First-principles data

Compound, Space group, Method, Remark, Result
Nb2IrCu, Pmm2, RPBE, doubtful: it includes the strain energy of another functional's geometry, ΔEf -0.23 eV/atom
ScInAlN3, P3m1, PBEsol, -, elastic stiffness constant C13 99.89 GPa; elastic stiffness constant C33 439.2 GPa; elastic stiffness constant C44 112.4 GPa; polycrystalline Poisson's ratio ν (Hill average) 0.251; polycrystalline longitudinal elastic wave velocity vl 8.045 km/s; polycrystalline shear wave velocity 4.639 km/s